Compound  Symmetry  System  Method  Remark  Specific surface energy [J m-2]
hexagonal La2O3  P-3m1  (11-20) surface, 5.9 Å film  r2SCAN meta-GGA  -  1.20
(110)-oriented Pd2CoFe surface  #47  8.8 Å thick film  r2SCAN meta-GGA  doubtful: it includes the strain energy of another functional's geometry  1.71
(110)-oriented fluorite-type SrCl2 surface  #225  12.2 Å thick film  SevenNet-l3i5+D3(BJ) (machine-learned potential)  -  0.39
AlCu  P-6m2  (11-20) surface, 11.0 Å film  r2SCAN meta-GGA  doubtful: the k-mesh, or the interpolation on it, may be too coarse  1.20